Formula, Symmetry, System, Functional, Remark, Result
IrCo, Fddd, -, hybrid DFT (HSE06), -, volume per atom 13.3 Å3/atom
MnP-type PtGe, -, "ε_biax = +3% in the (001) plane, all other strains zero", r²SCAN+D3(BJ)-ATM, -, average DOS within approximately ±0.2 eV of the Fermi level 0.242 states/eV per atom; strain-induced change in total energy 31.00 meV per atom; average of the two in-plane principal stresses (tension taken as positive) 9.314 GPa
TiAs, P63/mmc, at 7.5 GPa, hybrid DFT (HSE06), -, computed bandgap energy 0.00 eV
LiCa2NS, P4/mmm, -, DFT (PBEsol), -, Hill shear modulus 50.90 GPa; VRH-averaged elastic modulus E 122.1 GPa; elastic stiffness constant C11 164.5 GPa; elastic stiffness constant C12 35.34 GPa; elastic stiffness constant C13 21.36 GPa
BeCN2, "I-42d, tetragonal", -, r²SCAN+D4, -, heat of formation -0.60 eV/atom
Au3NbSeS2Te, "Cm, monoclinic", -, HISS, -, volume per atom 27.6 Å3/atom
La2PtGa, "Amm2, orthorhombic", -, DFT (PBEsol), doubtful, intrinsic resistivity at 300 K 201.6 micro-ohm cm
Mg3Te2Se, "Immm, orthorhombic", -, r²SCAN+SOC, -, heat of formation -1.11 eV/atom